{"compound": "TiZrN2", "space_group": "P-6m2", "system": "on the lattice of HfZrN2", "method": "PBEsol", "resistivity from phonons at 300 K (in the basal plane) [μΩ cm]": 40.74, "resistivity from phonons at 300 K (along c) [μΩ cm]": 15.72, "electron-phonon coupling constant λ": 0.411, "electrons' mean free path at 300 K [nm]": 6.203}
{"compound": "fcc iridium", "space_group": "Fm-3m", "system": "(001) biaxial strain, ε = +3%", "method": "PBEsol", "resistivity from phonons at 300 K (in the basal plane) [μΩ cm]": 5.586, "resistivity from phonons at 300 K (along c) [μΩ cm]": 6.020, "electron-phonon coupling constant λ": 0.482, "electrons' mean free path at 300 K [nm]": 7.072, "experimental value": "unstrained Ir (Fm-3m): electron–phonon coupling constant 0.34 (by McMillan's formula); unstrained Ir (ccp, Fm-3m): resistivity 4.71 μΩ cm (273 K); unstrained Ir (fcc, Fm-3m): resistivity 4.7 μΩ cm"}
{"compound": "HfMoN2 (hafnium molybdenum nitride)", "space_group": "P-6m2", "method": "r2SCAN", "remark": "doubtful", "resistivity from phonons at 300 K (in the basal plane) [μΩ cm]": 118.4, "resistivity from phonons at 300 K (along c) [μΩ cm]": 165.7, "electron-phonon coupling constant λ": 1.486, "electrons' mean free path at 300 K [nm]": 1.145}